DFT results

[transition-state theory on optB88-vdW//r2SCAN+rVV10] a-HfO₂ (F coverage: 6.7 nm⁻²), reaction MoO2Cl2 → MoO2Cl* + Cl* at a full inhibitor layer of (dimethylamino)trimethylsilane (bound by SiMe3(NMe2) + F* → C2H6N* + SiC3H9F; 2.5 per nm²), 1.19 nm² slab cell, gas phase at 10 Pa (remark: not checked against measurements; from a constrained structure, not a true saddle; one patch of a glass that a learned potential made; the product can fall back, so it assumes a further step that takes 1 s; the slab has a lower form; with estimated vibrations): common logarithm of the net per-site reaction rate in s⁻¹ at 250 °C, competition from other reactions ignored = -4.0, common logarithm of the net per-site reaction rate in s⁻¹ at 400 °C, competition from other reactions ignored = -6.1, common logarithm of the net per-site reaction rate in s⁻¹ at 550 °C, competition from other reactions ignored = -7.3